Calculated properties

According to HISS, copper replacing gallium in zinc-blende GaP (total spin moment of 1 μB in the -1 charge state and 0 μB in the -2 charge state) (remark: such barriers missed their lab check, and real ones can be far lower) has a ΔEb for h⁺ capture (Marcus), initial charge state -2 of 1.02 eV.
According to r2SCAN+rVV10, Sn-doped t-ZrO2 (P42/nmc, 6.25% Sn on cation sites) (in-plane lattice fixed to the polar phase's (111) plane at -2% biaxial strain, most stable orientation of this phase, one Zr30Sn2O64 special quasirandom structure) (remark: not checked against measurements) has an ε∞ (mean) of 5.03.
According to DFT-LDA, monoclinic (P21/c) HfO2 with Ba on 6.25% of the cation sites and compensating vacancies on 3.12% of the O sites (clamped to the polar phase's (001) plane at -2% biaxial strain, in its own lowest orientation, one quasi-random Hf30Ba2O62 cell) (remark: not checked against measurements; the monoclinic phase is strongly distorted) has a shortest edge length of the pseudo-cubic unit cell of 4.873 Å, an intermediate pseudo-cubic cell parameter of 5.121 Å and a longest cell edge in the pseudocubic setting of 5.390 Å.
At the ωB97X-D3(BJ) level, the formation of Rh(SiHCl2)(CO)4 from RhH(CO)4 and SiCl2 via gas-phase insertion shows a d(Rh–H) of the broken bond in the product of 3.26 Å, a Mayer's bond order for the ruptured rhodium-hydrogen bond in the reaction product of 0.02, a r(Rh–Si) for the bond formed in the product of 2.35 Å, a Mayer bond order of the new Rh-Si bond in the product of 0.82, a r(Si–H) for the bond formed in the product of 1.48 Å and a Mayer bond order of the new Si-H bond in the product of 0.94.
According to RPBE//rev-vdW-DF2, the reaction cyclo[CCHCHCHCHCHCHCH]* → CHCHCHCHCHCCHCH* on Al/Cu-terminated η2-CuAl(001) (axes b < c < a) (remark: not checked against measurements) has a reaction energy for separately adsorbed reactants and products of 0.28 eV.
According to r2SCAN meta-GGA, a Ga atom (bonded to 5 O; 2.95 Å from the defect) at interstitial H (charge -1; as a hydroxyl; nearest metals In at 2.7 Å, Zn at 2.7 Å, Zn at 2.7 Å, Ga at 2.9 Å and Zn at 3.0 Å) in amorphous InGaZnO_x (In/Ga/Zn molar ratio 2/1/2) (remark: such values missed their lab check; a learned potential made the glass; metals trap two of the electrons, and in HSE06 such forms are almost never as stable as charge +1; includes a lasting rearrangement of the glass) has a ⁷¹Ga NMR quadrupolar coupling parameter C_Q of -16.1 MHz and an asymmetry parameter η of the electric field gradient tensor of 0.61.
At the HSE06 at r2SCAN's lattice level, indium replacing tin adjacent to nitrogen replacing oxygen in rutile SnO2 (q = +3, point group C1) shows an average distance between the defect N atom and 2 neighboring O atoms of 1.342 Å.
At the r2SCAN meta-GGA level, polar orthorhombic (Pca21) Hf0.5Zr0.5O2 with Sr on 6.25% of the cation sites and Nb on 12.5% of the cation sites (stress-free, one quasi-random Hf13Zr13Nb4Sr2O64 cell, uniform polarization reversal through the tetragonal structure) (remark: not checked against measurements) shows a total energy change on polarization reversal with the dopant configuration frozen of -19.3 meV per formula unit and a Psp (half the switching charge along c) of 47.6 μC cm⁻².
According to r2SCAN meta-GGA, AlAs (F-43m) with Ge replacing 1.56% of the Al atoms (3.4×10²⁰ cm⁻³) (periodic neutral impurities, r2SCAN lattice of the undoped host, spin-orbit coupling neglected) (remark: not checked against measurements) has a ΔE_VBM (doped minus undoped, host cores aligned) of -0.009 eV, a Bloch spectral weight of the VB edge of 100 %, a Ge-projected weight of the valence-band edge of 0.3 %, a VB edge exchange splitting (minority spin minus majority spin) of 0.004 eV, a ΔEC on doping (host-core aligned) of -0.012 eV and a remaining spectral weight at the bottom of the conduction band of 100 %.
At the LAK on r2SCAN geometries level, a Ga atom (bonded to 5 O; 3.76 Å from the defect) at an O vacancy (charge +2; the missing O was bonded to 2 Ga and 1 Zn; nearest metals Ga at 2.0 Å, Ga at 2.3 Å, Ga at 2.6 Å, Zn at 2.7 Å and In at 3.4 Å) in amorphous InGaZnO_x (In/Ga/Zn molar ratio 1/4/1) (remark: such values missed their lab check; a learned potential made the glass; includes a lasting rearrangement of the glass) shows a ⁷¹Ga NMR quadrupolar coupling parameter C_Q of 10.1 MHz.
At the DFT (PBEsol) level, the ledge along [1-12] on the (110)-oriented surface of Rh (Fm-3m) (vicinal model: unreconstructed (5 3 -1), single-height steps, terrace width = 4.4 Å) (remark: rough, as it depends on the slab's thickness; such dipoles came out smaller than the few measured ones) shows a step dipole per period along the edge (positive values lower the work function) of -0.021 D.
According to PBEsol ΔSCF on r2SCAN+rVV10 geometries, a C atom (bonded to 3 H and Si; one of 2 alike) of intact adsorbed SiMe2(NMe2)2 on hydroxylated wurtzite ZnO(0001) with a bridging OH density of 5.6 × 10¹⁴ cm⁻² (surface concentration Γ = 0.92 nm⁻²) (remark: its lab check passed, but had no case like this; the slab has an unscreened polarization field; the slab's own field lowers the top's lines by roughly 0.2 eV against the substrate's; a bond of the surface opens) has an EB(C 1s) (adsorbate-free surface E_vac = 0, calibrated to one experimental line) of 287.03 eV.